{"compound": "Al3Ga4CuLa2", "space_group": "P-4m2", "system": "neutral lanthanum-site vacancy, 30-atom cell", "method": "PBEsol", "remark": "doubtful: the average over energy may be far from the value at the Fermi level itself, and can even change the other way", "electronic density of states near the Fermi level (within about 0.4 eV) [states/eV per atom]": 0.319}
{"compound": "ordered NbW0.5Mo1.5", "space_group": "Cmmm", "system": "neutral tungsten-site vacancy, 36-atom cell", "method": "PBEsol", "electronic density of states near the Fermi level (within about 0.4 eV) [states/eV per atom]": 0.662}
{"compound": "Sc2Co3Si", "space_group": "P63/mmc", "method": "MS-B86bl", "electronic density of states near the Fermi level (within about 0.4 eV) [states/eV per atom]": 0.904}
{"compound": "CoMn2Ge", "space_group": "F-43m", "system": "rhodium-on-germanium substitution, 1 in 8", "method": "PBEsol", "remark": "doubtful", "electronic density of states near the Fermi level (within about 0.4 eV) [states/eV per atom]": 0.897, "electron spin polarization in an energy window around EF [%]": 35.26, "total spin moment ms of the cell [Bohr magnetons]": 19.3, "maximum local spin moment [Bohr magnetons]": 2.735}
{"compound": "MoCS", "space_group": "Cmc21", "system": "Cl substituting for S, 1 in 12", "method": "OFR2", "electronic density of states near the Fermi level (within about 0.4 eV) [states/eV per atom]": 0.239}
{"compound": "CaMg14Hf", "space_group": "P4/mmm", "method": "r2SCAN", "electronic density of states near the Fermi level (within about 0.4 eV) [states/eV per atom]": 0.526}
{"compound": "Fe6ZrP4", "space_group": "P-6m2", "system": "neutral iron-site vacancy (4-fold site), 33-atom cell", "method": "WC", "electronic density of states near the Fermi level (within about 0.4 eV) [states/eV per atom]": 0.777}
{"compound": "CuYbSb", "space_group": "P63/mmc", "system": "neutral copper-site vacancy, 24-atom cell", "method": "r2SCAN", "remark": "doubtful", "electronic density of states near the Fermi level (within about 0.4 eV) [states/eV per atom]": 5.293}
{"compound": "Zr4ScN", "space_group": "P-1", "system": "neutral hydrogen at an interstitial site, 36-atom cell", "method": "HSE06", "electronic density of states near the Fermi level (within about 0.4 eV) [states/eV per atom]": 0.608}
{"compound": "hexagonal FeMnP", "space_group": "P-62m", "system": "neutral phosphorus-on-iron antisite, 27-atom cell", "method": "rMS-RPBEl", "electronic density of states near the Fermi level (within about 0.4 eV) [states/eV per atom]": 0.528, "electron spin polarization in an energy window around EF [%]": -33.55, "total spin moment ms of the cell [Bohr magnetons]": 35.44, "maximum local spin moment [Bohr magnetons]": 3.138}
{"compound": "Sn6Ru4Y", "space_group": "I-42m", "method": "r2SCAN+D3(BJ)", "electronic density of states near the Fermi level (within about 0.4 eV) [states/eV per atom]": 0.551}
{"compound": "Ge3C2", "space_group": "I-4m2", "method": "r2SCAN", "electronic density of states near the Fermi level (within about 0.4 eV) [states/eV per atom]": 0.066}